Simulation summary

compound  system  theory  remark  result
the gas-phase reaction Si(CH3)3(NHSi(CH3)3) + SiCl(OSiH3)3 → SiCl(CH3)3 + Si(CH3)3(NHSi(OSiH3)3)  second reactant: a molecular model of a chloride; surface modeled: silica  r2SCAN-D4//ωB97X-D3(BJ)  not checked against measurements  ΔHr(T = 298 K) -33.1 kJ mol⁻¹
the gas-phase silylation RhH(CO)4 + Si2H6 → Rh(SiH3)(CO)4 + SiH4  -  ωB97M-V//ωB97X-D3(BJ)  not checked against measurements  ΔHr(T = 298 K) -45.2 kJ mol⁻¹; free enthalpy of reaction ΔrG at 100 °C and 1 bar -37.6 kJ mol⁻¹; free enthalpy of reaction ΔrG at 200 °C and 1 bar -34.9 kJ mol⁻¹; free enthalpy of reaction ΔrG at 300 °C and 1 bar -32.1 kJ mol⁻¹; free enthalpy of reaction ΔrG at 400 °C and 1 bar -29.0 kJ mol⁻¹
gas-phase reaction Sc(acac)3 → Sc(CH3C(O)CHCO)(acac)2 + CH3  acac: acetylacetonate  RPBE//PBE0-D3(BJ)  not checked against measurements  ΔHr(T = 298 K) 338.5 kJ mol⁻¹
the gas-phase reaction Zn(OEt)2 → Zn(OH)(OEt) + C2H4  -  PBE0-D3(BJ)  not checked against measurements  298 K reaction enthalpy 62.8 kJ mol⁻¹; ΔrS(298 K, 1 bar) 166 J/(mol K)
gas-phase reaction GeMe3(nPr) → GeHMe3 + propene  -  r2SCAN-D4//PBE0-D3(BJ)  not checked against measurements  298 K reaction enthalpy 105.7 kJ mol⁻¹
gas-phase reaction Si2H6 → 2 SiH3  -  CCSD(T)//PBE0-D3(BJ)  not checked against measurements  ΔHr(T = 298 K) 317.1 kJ mol⁻¹
gas-phase reaction Ir(acac)(cod) → Ir(cyclo[CH2CH2CHCHCH2CHCHCH])(acac) + H  acac: acetylacetonate, cod: 1,5-cyclooctadiene  ωB97M-V//PBE0-D3(BJ)  not checked against measurements  ΔHr(T = 298 K) 380.5 kJ mol⁻¹
gas-phase reaction VCl4 + NH3 → VCl3(NH2) + HCl  -  ωB97M(2)//PBE0-D3(BJ)  not checked against measurements  298 K reaction enthalpy 31.8 kJ mol⁻¹
the gas-phase reaction SbH2I → SbH + HI  -  CCSD(T)//PBE0-D3(BJ)  not checked against measurements  298 K reaction enthalpy 166.5 kJ mol⁻¹
the gas-phase reaction CH2CHI → C2H2 + HI  -  RPBE//PBE0-D3(BJ)  not checked against measurements  ΔHr(T = 298 K) 125.7 kJ mol⁻¹
gas-phase reaction cyclo[C(CH3)CH2CH2CH2CH] → MeCpH + H2  MeCpH: 1-methylcyclopentadiene  PBE0-D3(BJ)  not checked against measurements  ΔHr(T = 298 K) 115.3 kJ mol⁻¹; entropy change of the reaction at 298 K and 1 bar 116 J/(mol K)
gas-phase reaction SiH3N(CH3)2 → SiH2N(CH3)2 + H  -  r2SCAN+rVV10//PBE0-D3(BJ)  not checked against measurements  ΔHr(T = 298 K) 351.1 kJ mol⁻¹
gas-phase reaction WCl5 → WCl4 + Cl  -  ωB97M(2)//PBE0-D3(BJ)  spin-orbit coupling is treated only roughly  ΔHr(T = 298 K) 270.4 kJ mol⁻¹
gas-phase ligand exchange between MoCl4 and SiH2I2 to form MoCl3I and SiH2ClI  -  CCSD(T)//ωB97X-D3(BJ)  not checked against measurements  ΔHr(T = 298 K) -26.8 kJ mol⁻¹
gas-phase reaction CoHBr → Co + HBr  -  ωB97M-V//PBE0-D3(BJ)  not checked against measurements  298 K reaction enthalpy 193.1 kJ mol⁻¹; reaction free energy at 298 K and 1 bar 161 kJ mol⁻¹; reaction free energy at 500 K and 1 bar 140 kJ mol⁻¹; reaction free energy at 700 K and 1 bar 120 kJ mol⁻¹
the gas-phase reaction SiH3Cl + H2O → SiH2Cl(OH) + H2  -  ωB97M-V//PBE0-D3(BJ)  -  298 K reaction enthalpy -89.8 kJ mol⁻¹; reaction free energy at 298 K and 1 bar -86 kJ mol⁻¹; reaction free energy at 500 K and 1 bar -83 kJ mol⁻¹; reaction free energy at 700 K and 1 bar -83 kJ mol⁻¹
gas-phase reaction Hhfac → CF3CCC(CF3)O + H2O  Hhfac: hexafluoroacetylacetone (enol), hfac: hexafluoroacetylacetonate  r2SCAN+rVV10//PBE0-D3(BJ)  not checked against measurements  ΔHr(T = 298 K) 233.3 kJ mol⁻¹
gas-phase reaction SiI3N(CH3)2 → SiI2N(CH3)2 + I  -  CCSD(T)//PBE0-D3(BJ)  -  ΔHr(T = 298 K) 285.7 kJ mol⁻¹
the gas-phase reaction Al(N(CH3)2)2(iPr-amd) → Al(N(CH3)2)(iPr-amd) + N(CH3)2  iPr-amd: N,N'-diisopropylacetamidinate  ωB97M-V//PBE0-D3(BJ)  not checked against measurements  ΔHr(T = 298 K) 409.9 kJ mol⁻¹
the gas-phase reaction Hdmap → CH3N(CH2)CH3 + CH3CHOH  Hdmap: 1-dimethylamino-2-propanol  RPBE//PBE0-D3(BJ)  not checked against measurements  ΔHr(T = 298 K) 261.3 kJ mol⁻¹
gas-phase reaction AsH2(NiPr2) → AsH + HNiPr2  -  CCSD(T)//PBE0-D3(BJ)  not checked against measurements  298 K reaction enthalpy 109.3 kJ mol⁻¹
gas-phase oxidative insertion of Rh(acac) into Si2H6 to give Rh(SiH3)2(acac)  acac: acetylacetonate  PW6B95-D3(BJ)//ωB97X-D3(BJ)  the same calculation in ωB97M-V missed its lab check on transition metals' reaction enthalpies; a ground state's spin is unsure; a species has a lower, rearranged form; the bond is only partly broken in the product  ΔHr(T = 298 K) -229.1 kJ mol⁻¹
the gas-phase silylation SiH3N(CH3)2 + SiH4 → Si2H6 + HN(CH3)2  -  r2SCAN-D4//ωB97X-D3(BJ)  not checked against measurements  ΔHr(T = 298 K) 43.2 kJ mol⁻¹
gas-phase ligand exchange between ScBr3 and Al(CH3)2Cl to form ScBr2Cl and Al(CH3)2Br  -  r2SCAN-D4//ωB97X-D3(BJ)  not checked against measurements  ΔHr(T = 298 K) 2.2 kJ mol⁻¹